| formula | space group | system | theory | remark | result |
|---|---|---|---|---|---|
| trigonal manganese iron silicide (MnFeSi) | P3m1 | - | DFT (r2SCAN) | the magnetic order is undecided | largest atomic moment 2.66 μB; magnetisation 0.36 T; size of the spin polarisation at Fermi level 99 % |
| tetragonal LiCuInGaTe₄ | I-4 | - | r2SCAN+rVV10 | - | net magnetic moment 0.0 μB/atom |
| HgGa4As4Se | R3m | (11-20) surface | r2SCAN+rVV10 | - | surface energy 0.7 J/m2 |
| monoclinic ScTa(PO₄)₂(SO₄) | Cc | - | DFT (r2SCAN) | - | depth of the self-trapped electron's level 2.04 eV; electron self-trapping energy 0.95 eV |